We ran r2SCAN on the 197Au Mössbauer parameters of intermetallic Ba₈Pt₄Au in Cm and found that its Mössbauer quadrupole splitting of gold is -0.55 mm/s, its main component Vzz of the EFG tensor at Au is -4.90 ×10²¹ V/m² and its Au-site field-gradient asymmetry parameter is 0.57.
When Ca3N2 in Ia-3 (at 600 K) is calculated with r2SCAN, the lattice thermal diffusivity is 1.7 mm²/s.
When intermetallic TaVPd₆ in P4/mmm is calculated with r2SCAN, the mean Bader atomic volume of tantalum is 12.8 Å³, the mean Bader atomic volume of vanadium is 10.7 Å³ and the mean Bader atomic volume of palladium is 16.1 Å³.
We ran GW (G₀W₀@r2SCAN) on Ag2 S2 Se2 Sn1 Sr1 in C2 and found that its calculated direct band gap is 1.79 eV, its calculated Eg^SOC is 1.12 eV and its calculated minimum direct band gap with spin-orbit coupling is 1.79 eV.
When MgAu2Bi in P4/mmm is calculated with r2SCAN, the main component Vzz of the EFG tensor at Au is -13.6 ×10²¹ V/m² and the Au-site field-gradient asymmetry parameter is 0.00.
When Mg8RuAu2 in Immm is calculated with r2SCAN, the modulus of the gold nuclear quadrupole coupling e²Qq/h is 47.8 MHz and the maximum gold nuclear quadrupole resonance (NQR) frequency is 26.6 MHz.
When Au1 K2 O4 P1 in P2₁/m is calculated with r2SCAN, the main component Vzz of the EFG tensor at Au is 32.4 ×10²¹ V/m², the Au-site field-gradient asymmetry parameter is 0.99, the modulus of the gold nuclear quadrupole coupling e²Qq/h is 429 MHz and the maximum gold nuclear quadrupole resonance (NQR) frequency is 247 MHz.
When intermetallic Ni₂IrCu in P4/mmm is calculated with r2SCAN with spin–orbit coupling, the magnetic anisotropy energy density is -7.33 MJ/m³ and the MCA energy is -0.72 meV per magnetic atom.
We ran r2SCAN on Y2CoRhZn in Imm2 and found that its TCW is -32 K.
We ran r2SCAN with HSE06 band edges on carbon incorporated on the oxygen sublattice in barium niobium oxide Ba₂Nb₂O₇ in Cmc2₁ (4a site at x = 0, y = 0.4, z = 0.28, growth conditions giving the lowest defect formation energy) (remark: further charges may be stable) and found that its defect formation energy ΔHD,q (q = +3, EF = EV) is -3.78 eV, its defect formation energy ΔHD,q (q = +1, EF = EV) is 1.88 eV, its defect formation energy ΔHD,q (q = 0, EF = EV) is 4.85 eV, its defect formation energy ΔHD,q (q = -1, EF = EV) is 7.59 eV and its defect formation energy ΔHD,q (q = -2, EF = EV) is 10.21 eV.
When F on Te's site in rock-salt PbTe in Fm-3m is calculated with DD-RSH-CAM, the E(1+/1−) - E_VBM is 0.82 eV and the E_CBM - E(1+/1−) is 0.11 eV.
We ran r2SCAN on the cobalt rhodium antimonide CoRhSb₂ in Pnnm and found that its TCW is 47 K.